Simulation summary

Q: What does r2SCAN+rVV10 give for the monoclinic GeO2(001) surface (7.0 Å thick film)?
A: The ionization potential is 8.08 eV.

Task: estimate the hybrid DFT (HSE06) result for the Ge5SSe3Te(11-20) surface (R3m) (7.9 Å thick film).
Answer: ionization potential 5.17 eV